cubic V3O4 (I4132) (element: Li) was studied in DFT (r2SCAN), where its largest strain on filling it with Li equals 0.60 % and its capacity on filling it with Li equals 91 mAh/g.